Calculated properties

Be3 Pd2 Y1 [P6/mmm]
functional: PBEsol
magnetic moment: 0.00 μ_B/atom

ordered K<sub>0.5</sub>Na<sub>0.5</sub>BO<sub>2</sub> [R3]
functional: PBEsol
magnetic moment: 0.00 μ_B/atom

Sr(SCN)2 [Pnnm]
functional: PBEsol, of the electrons alone, at long wavelengths
RI: 1.842
birefringence: 0.579

Pt1 Tl2 [I4/mcm]
functional: isotropic Eliashberg theory in r2SCAN
T<sub>c</sub> (isotropic Migdal–Eliashberg): 2.2 K
observed: superconducting temperature = 1.58 K (C16)

Li2YCu2Si2 [P63/mmc]
functional: r2SCAN
V/N: 16.1 Å^3/atom

Al1 H6 Na1 Os1 [R3]
functional: r2SCAN
crystal density: 5.76 g/cm³
energy relative to the most stable decomposition products: 106 meV atom⁻¹
cohesive energy of the solid: 3.13 eV per atom

ordered Hf<sub>0.5</sub>Zr<sub>0.5</sub> [Pnma]
functional: PBEsol, Reuss's bound at 300 K
B<sub>R</sub> (300 K, PBEsol): 104 GPa

Al3 F13 K4 [C2/m], ISPIN = 1
functional: r2SCAN+rVV10
V/N: 13.9 Å^3/atom

F2 K2 O2 Ti1 [Fmm2]
functional: r2SCAN+rVV10
magnetic moment: 0.00 μ_B/atom

Ba2 La1 Nb1 O6 [P2<sub>1</sub>/c]
functional: r2SCAN
magnetic moment: 0.00 μ_B/atom

As3 Ge2 Li1 [Cc]
functional: HSE06
V/N: 22.9 Å^3/atom

C1 F2 Y2 [P-3m1]
functional: r2SCAN+D4
magnetic moment: 0.00 μ_B/atom

Be1 Ca1 H1 Si1 [P4/nmm]
functional: r2SCAN
ΔH<sub>f</sub>: -0.30 eV per atom

ordered PbZr<sub>0.5</sub>Ti<sub>0.5</sub>O<sub>3</sub> [R3m]
functional: HSE06
V/N: 13.4 Å^3/atom

Th2O2SeS [P4/nmm], temperature: 300
functional: r2SCAN
κ<sub>L</sub> along the highest-κ direction at room temperature (r2SCAN, BTE): 8.36 W m⁻¹ K⁻¹
r2SCAN phonon thermal conductivity κ<sub>ph</sub> in the direction of poorest heat conduction at room temperature: 3.43 W m⁻¹ K⁻¹
κ<sub>ph</sub> anisotropy (most conductive over least conductive direction) at room temperature in r2SCAN: 2.4
average lattice thermal conductivity κ<sub>L</sub> at room temperature without isotope scattering (Boltzmann transport equation, r2SCAN): 6.79 W m⁻¹ K⁻¹
mode-averaged phonon linewidth normalized by frequency at room temperature with the r2SCAN meta-GGA: 1.4 %
r2SCAN BTE coherent share of κ<sub>lat</sub> at room temperature: 2 %

O5 Sr2 U1 [P2<sub>1</sub>/c]
functional: HSE06
computed E<sub>g</sub>: 4.10 eV